Compound	Case	Method	Remark	Thermochemical threshold energy at 0 K [eV]
the gas-phase dissociative ionization e⁻ + BCl2(SMe) → BCl2 + SMe⁺ + 2 e⁻	-	r2SCAN-D4//ωB97X-D3(BJ)	not checked against measurements	13.30
the gas-phase ion-pair formation e⁻ + AlH3(NHMe2) → AlH3⁻ + HNMe2⁺ + e⁻	-	r2SCAN-D4//ωB97X-D3(BJ)	not checked against measurements	8.78
the gas-phase dissociative electron attachment e⁻ + SeMeCl → SeCl⁻ + CH3	-	B2GP-PLYP-D3(BJ)//ωB97X-D3(BJ)	not checked against measurements	0.16
the gas-phase dissociative ionization e⁻ + AsH2(SiH3) → AsH2 + SiH3⁺ + 2 e⁻	-	PBE0-D3(BJ)//ωB97X-D3(BJ)	not checked against measurements	10.95
gas-phase dissociative electron attachment e⁻ + ZrCl(OMe)3 → Zr(OMe)3⁻ + Cl	-	B2GP-PLYP-D3(BJ)//ωB97X-D3(BJ)	not checked against measurements	4.92
gas-phase DEA reaction SnHI2 + e⁻ → SnI2⁻ + H	-	r2SCAN-D4//ωB97X-D3(BJ)	not checked against measurements	-0.66
dipolar dissociation (DD) channel e⁻ + SiH2 → H⁻ + [SiH]⁺ + e⁻ (gas phase)	-	ωB97M-V//ωB97X-D3(BJ)	not checked against measurements	10.24
gas-phase dissociative electron attachment e⁻ + Si(NH2)(OMe)3 → Si(NH2)(OMe)2 + OCH3⁻	-	ωB97M-V//ωB97X-D3(BJ)	not checked against measurements	3.86
gas-phase dissociative electron attachment e⁻ + GeHMe3 → GeHMe2 + CH3⁻	-	ωB97M-V//ωB97X-D3(BJ)	not checked against measurements	3.34
dipolar dissociation (DD) channel e⁻ + ZrS2 → S⁻ + [ZrS]⁺ + e⁻ (gas phase)	-	r2SCAN-D4//ωB97X-D3(BJ)	not checked against measurements	9.98
Cl-atom loss on electron ionization of gaseous ZnHCl (products: ZnH⁺ + Cl + 2 e⁻)	-	ωB97M-V//ωB97X-D3(BJ)	not checked against measurements	12.47
the gas-phase dissociative ionization e⁻ + MoMe6 → MoMe5⁺ (rearranged) + CH3 + 2 e⁻	-	PBE0-D3(BJ)//ωB97X-D3(BJ)	not checked against measurements	7.23
the gas-phase dissociative ionization e⁻ + TiCp(OMe)2 → Ti(OMe)2⁺ + Cp + 2 e⁻	-	PBE0-D3(BJ)//ωB97X-D3(BJ)	not checked against measurements	10.35
dipolar dissociation (DD) channel e⁻ + GeOI → I⁻ + [GeO]⁺ + e⁻ (gas phase)	-	PBE0-D3(BJ)//ωB97X-D3(BJ)	not checked against measurements	8.31
the gas-phase dissociative ionization e⁻ + Ni(CO)2(NCMe) → Ni(CO)2 + MeCN⁺ + 2 e⁻	NCMe: acetonitrile	PBE0-D3(BJ)//ωB97X-D3(BJ)	not checked against measurements	12.79
the gas-phase dissociative ionization e⁻ + WF2Cl3 → WFCl3 + F⁺ + 2 e⁻	-	ωB97M-V//ωB97X-D3(BJ)	not checked against measurements	21.95
gas-phase ion-pair formation e⁻ + PdCl2(PMe3) → PdCl(PMe3)⁺ + Cl⁻ + e⁻	-	r2SCAN-D4//ωB97X-D3(BJ)	not checked against measurements	7.01
F-atom loss on electron ionization of gaseous CF3CH2I (products: CH2ICF2⁺ + F + 2 e⁻)	parent molecule: 1,1,1-trifluoro-2-iodoethane	ωB97M-V//ωB97X-D3(BJ)	-	12.90
electron-impact dissociative attachment of P(O)H gas forming PH and O⁻	-	r2SCAN-D4//ωB97X-D3(BJ)	not checked against measurements	4.18
gas-phase dissociative ionization e⁻ + SiCpMe → SiMe⁺ + Cp + 2 e⁻	-	PBE0-D3(BJ)//ωB97X-D3(BJ)	not checked against measurements	10.12
gas-phase dissociative ionization e⁻ + furan → C4H3O⁺ (SMILES [c]1ccoc1) + H + 2 e⁻	-	CCSD(T)//ωB97X-D3(BJ)	-	14.12
fragmentation of an isolated HfCl4(PH3) molecule into HfCl4⁻ and PH3 upon electron attachment	-	B2GP-PLYP-D3(BJ)//ωB97X-D3(BJ)	not checked against measurements	-0.55
gas-phase dissociative ionization e⁻ + SiMe2 → SiMe + CH3⁺ + 2 e⁻	-	r2SCAN-D4//ωB97X-D3(BJ)	not checked against measurements	13.06
gas-phase DEA reaction CrO2Cl(NH2) + e⁻ → CrO2(NH2)⁻ + Cl	-	r2SCAN-D4//ωB97X-D3(BJ)	not checked against measurements; the double hybrid and the other functionals disagree	1.65
gas-phase dissociative ionization e⁻ + Zn(OH)(iPr-amd) → Zn(OH) + iPr-amd⁺ (rearranged) + 2 e⁻	iPr-amd: N,N'-diisopropylacetamidinato	PBE0-D3(BJ)//ωB97X-D3(BJ)	not checked against measurements	9.19
gas-phase dissociative ionization e⁻ + AlCl(NMe2)2 → AlCl(NMe2)⁺ + NMe2 + 2 e⁻	-	PBE0-D3(BJ)//ωB97X-D3(BJ)	not checked against measurements	10.86
gas-phase dissociative ionization e⁻ + SiPh(OMe) → SiPh⁺ + OCH3 + 2 e⁻	-	PBE0-D3(BJ)//ωB97X-D3(BJ)	not checked against measurements	11.04
gas-phase dissociative electron attachment e⁻ + Sn(NMe2)3 → Sn(NMe2)2 + NMe2⁻	-	r2SCAN-D4//ωB97X-D3(BJ)	not checked against measurements	0.42
gas-phase dissociative electron attachment e⁻ + RhCp(C2Me2) → Rh(C2Me2) + Cp⁻	C2Me2: 2-butyne	PBE0-D3(BJ)//ωB97X-D3(BJ)	not checked against measurements	1.99
gas-phase dissociative electron attachment e⁻ + Ru(C6H6)(C4H6) → Ru(C6H6)⁻ + 1,3-C4H6	ligand: butadiene	PBE0-D3(BJ)//ωB97X-D3(BJ)	not checked against measurements	3.04
dipolar dissociation (DD) channel e⁻ + Si(O)HBr → O⁻ + [SiHBr]⁺ + e⁻ (gas phase)	-	r2SCAN-D4//ωB97X-D3(BJ)	not checked against measurements	13.45
Cl-atom loss on electron ionization of gaseous Sn(GeH3)Cl3 (products: Sn(GeH3)Cl2⁺ + Cl + 2 e⁻)	-	r2SCAN-D4//ωB97X-D3(BJ)	not checked against measurements	11.23